Computed values

At the r²SCAN on HSE06 geometries level, C on N's site in h-BN (space group P63/mmc) (at the measured lattice, charge 0, spin 1/2, about D3h symmetry, nucleus: B with 3 N at 1.45 Å, 3.32 Å from the atom with the most spin, mean of 2 alike) shows a ¹¹B quadrupolar coupling constant CQ of 3.75 MHz and a local spin population from Voronoi analysis of 0.004 electrons.